Calculated properties

- Mg2Pd5Al in Pbam, (100) surface, 5.4 Å film: HSE06 WF 3.93 eV
- RbLi2BrCl2 in Immm: HISS+SOC calculated electronic band gap 6.57 eV
- NpAu2Ge2 in Fmmm: r2SCAN-L (remark: not the ground state) net magnetic moment μ 0.80 μB per atom
- Ba2Cu2SSe2 in C2/m: r2SCAN cell length a 12.31 angstrom, lattice constant b 4.184 angstrom, lattice constant c 7.777 angstrom
- CaPdBi in F-43m: PET-OMat-S (machine-learned potential) frequency of the lowest Γ-point optical mode (negative values denote imaginary frequencies) 95.24 cm-1
- Ta2Al in I4_1/amd, (001) surface plane, film thickness 19.4 Å: HSE06 (remark: doubtful: it includes the strain energy of another functional's geometry) surface energy σ 2.29 J/m2
- CaIr2SiGe in I4mm, (100) surface, 4.1 Å film: PBEsol N(E) within ~0.2 eV of EF 0.683 states/eV per atom
- Sc2Sb in P4/nmm, (101) surface plane, film thickness 7.3 Å: PBEsol WF 2.62 eV
- Ti2MnF9 in P-3m1, Cl_F defect (next to 1 Mn and 1 Ti), 1 out of 27: PBEsol substitution energy E_sub 2.55 eV
- TaGe in F-43m: vdW-DF volume 25.9 Å^3/atom
- SnAt2 in P6_3mc, freestanding sheet, 2 monolayers: r2SCAN+rVV10 VBM depth below vacuum 5.48 eV
- TaNi5 in Cmmm, (100) surface plane, film thickness 9.0 Å: r2SCAN N(E) within ~0.2 eV of EF 0.873 states/eV per atom